DFT results

Formula; System; Theory; Sc–C distance in the transition state, breaking bond [Å]; Imaginary frequency of the transition state (magnitude, rigid slab) [cm-1]; q_Bader(ads) at the TS [e]; Zero-point vibrational energy correction to the forward reaction barrier [eV]
the reaction Sc(Me-amd)Cp2* → Sc(Me-amd)(Cp)* + (Cp)* on Sc/Si-terminated ScSi(010) (axes c < a < b); Me-amd: N,N'-dimethylacetamidinate; rev-vdW-DF2; 3.10; 33; -1.22; -0.04